Calculated properties

| Crystal | System | Theory | Remark | Result |
|---|---|---|---|---|
| rhombohedral AlLaO₃ | oxygen divacancy (V_O–V_O), lowest-energy configuration for each charge state | DD-r2SCAN | rough, as the host's stress is far from linear; not checked against measurements | d(E_T − E_V)/dp, +1/0 level -6 meV/GPa; pressure dependence of the (+1/0) level depth below E_C, d(E_C − E_T)/dP -3 meV/GPa |
| hafnon (HfO₄Si) | Si vacancy, lowest-energy configuration for each charge state | DFT-HSE06 | a doubtful state; an unsure charge correction; not checked against measurements | d(E_T − E_V)/dp, -1/-4 level 6 meV/GPa; pressure dependence of the (-1/-4) level depth below E_C, d(E_C − E_T)/dP 19 meV/GPa |